DFT-LDA predicts that SnZnO2 (Cmc21) has a V/N of 13.0 Å3/atom.
rSCAN predicts that a nanosheet of PbO (plumbous oxide) has an ionization potential of 5.08 eV.
GGA-PBEsol gives marcasite-type ruthenium diphosphide (remark: without LO-TO splitting) a highest Γ-point phonon frequency of 509 cm-1.
MS2 predicts that a nanosheet of VFeS2Te2 (remark: doubtful) has an E_vac − E_F of 4.35 eV.
GGA-PBE predicts that Ga2InAs2Sb (P3m1) has a lattice constant a of 4.270 Å, a unit cell dimension c of 10.59 Å, a mass per unit volume of 5.222 g/cm³ and a mean distance to the closest neighbouring atom of 2.584 Å.
MACE-MPA-0 (machine-learned potential) predicts that InTiZrN (P-6m2) (-1.5% biaxial strain parallel to (0001)) has a strain energy of 5.365 meV atom⁻¹ and an average in-plane stress (tensile positive) of -3.693 GPa.
DFT-LDA predicts that ordered W0.25Mo0.75N (P-6m2) (ε = +3% along [1-100], all other strain components zero) has a mean distance to the closest neighbouring atom of 2.146 Å, a distance from tungsten to the closest atom in its first coordination shell of 2.126 Å and a maximum distance from W to its first-shell neighbors of 2.146 Å.
HSE gives Sc2YLaO6 (P3m1) a calculated band gap E_g of 4.97 eV.
GGA-PBEsol predicts that CuO (copper monoxide) (P42/mmc) ((100) biaxial strain, ε_∥ = +4.5%, ε_⊥ = 0) has a DOS near E_F (about ±0.2 eV) of 0.573 states/eV per atom, a mean Fermi velocity ⟨v_F⟩ of 2.898 10⁵ m/s, a strain energy of 48.83 meV atom⁻¹ and an average in-plane stress (tensile positive) of 15.63 GPa.
GGA-PBE gives ZrNb3O8 (I-42m) ((110) biaxial strain, ε_∥ = +1.5%, ε_⊥ = 0) (remark: doubtful) a DOS near E_F (about ±0.4 eV) of 0.721 states/eV per atom.
GGA-PBEsol gives Zr2HfPb3O9 (P3m1) a calculated band gap E_g of 2.98 eV.
rigid-ion Morse (force field) gives ordered Si0.5Ge0.5O2 (I-4m2) a VRH shear modulus G of 106.8 GPa, a Young's modulus (Voigt–Reuss–Hill average) of 280.8 GPa, a C11 of 399.8 GPa, a C12 of 229.6 GPa, a C13 of 201.5 GPa and a C33 of 272.1 GPa.